{"compound": "gaseous Cu(nacnac)(NCMe)", "system": "name: (acetonitrile)(N,N'-dimethyl-2,4-pentanediiminato)copper", "method": "ωB97M-V//ωB97X-D3(BJ)", "remark": "the ion is at best metastable", "weight of N-centered 2p orbitals in the relaxed anion's excess-electron orbital [%]": 49, "weight of C-centered 2p orbitals in the relaxed anion's excess-electron orbital [%]": 18, "weight of Cu-centered 4s orbitals in the relaxed anion's excess-electron orbital [%]": 10, "weight of C-centered 2s orbitals in the relaxed anion's excess-electron orbital [%]": 8, "weight of Cu-centered 3d orbitals in the relaxed anion's excess-electron orbital [%]": 6, "fraction of the relaxed anion's excess-electron orbital outside the occupied free-atom shells [%]": 5}